Pt<sub>2</sub>NiGa [Pmmn, no. 59] by r2SCAN meta-GGA -> theoretical density 15.58 g cm⁻³, ΔE vs. competing phases 44 meV/atom, atomization energy per atom 5.14 eV atom⁻¹, DOS(E<sub>F</sub>) 0.62 per eV per atom
(210) AgB<sub>3</sub>O<sub>5</sub> surface [Pna2<sub>1</sub>, no. 33] by r2SCAN meta-GGA -> ionization energy 6.07 eV